| Formula | Symmetry | Method | Result |
|---|---|---|---|
| Bi6FeTi4O18 | Fmm2, orthorhombic | r2SCAN+U | electron effective mass along a 0.50 m₀; m_e* along c 0.66 m₀ |
| Zr4AgZn | P4/mmm, tetragonal | DFT-r2SCAN | mean Bader effective charge Q_B of Ag -1.20 e; mean Bader effective charge Q_B of Zn -1.21 e |
| La2Pd3AuSn2 | P3m1 | DFT-r2SCAN | electron occupation of the 5d subshell per gold atom 9.6; centroid of the occupied Au 5d PDOS (E_F = 0) -4.84 eV; electron occupation of the 5s subshell per tin atom 1.4; centroid of the occupied Sn 5s PDOS (E_F = 0) -7.69 eV; electron occupation of the 5p subshell per tin atom 2.8; centroid of the occupied Sn 5p PDOS (E_F = 0) -2.66 eV |
| Nb2Fe5GeB2 | P4/mbm, tetragonal | DFT-r2SCAN | abs(C_Q) for Ge 15.5 MHz; highest-frequency Ge NQR line 2.58 MHz; main component V_zz of the EFG tensor at B -0.19 ×10²¹ V/m²; asymmetry parameter η of the B EFG tensor 0.35; abs(C_Q) for B 0.182 MHz; highest-frequency B NQR line 0.093 MHz |
| BiMgFe2O6 | R3, rhombohedral | r2SCAN+U | formation energy per atom -1.75 eV atom⁻¹ |
| VO2Te | C2/m, monoclinic | r2SCAN+U | formation energy per atom -1.51 eV atom⁻¹ |
| BaPd2PtIn4 | R-3m, rhombohedral | DFT-r2SCAN | main component V_zz of the EFG tensor at Ba 0.63 ×10²¹ V/m²; asymmetry parameter η of the Ba EFG tensor 0.00; abs(C_Q) for Ba 3.60 MHz; highest-frequency Ba NQR line 1.80 MHz; main component V_zz of the EFG tensor at Pd -0.89 ×10²¹ V/m²; asymmetry parameter η of the Pd EFG tensor 0.00 |
| Ba2In15Bi2 | R-3m | DFT-r2SCAN | electron occupation of the 6s subshell per bismuth atom 1.8; centroid of the occupied Bi 6s PDOS (E_F = 0) -10.67 eV; electron occupation of the 6p subshell per bismuth atom 3.0; centroid of the occupied Bi 6p PDOS (E_F = 0) -2.76 eV |
| K2Na3GaBr6 | C2/m | r2SCAN+rVV10 | Br 4p-band center vs. VBM (occupied states) -1.89 eV |
| Ho2OSeF2 | P6_3/m, hexagonal | DFT-r2SCAN | electron mass m* in the basal (ab) plane 6.4 m₀; m_e* along c 1.7 m₀ |
| LaCuZn4 | P-6m2, hexagonal | DFT-r2SCAN | ρλ along the worst axis 15.6 ×10⁻¹⁶ Ω m² |
| ScTi2GaC | P4/mmm, tetragonal | DFT-r2SCAN | mean Bader effective charge Q_B of Sc 1.52 e; mean Bader effective charge Q_B of Ti 1.31 e; mean Bader effective charge Q_B of Ga -1.80 e; mean Bader effective charge Q_B of C -2.34 e |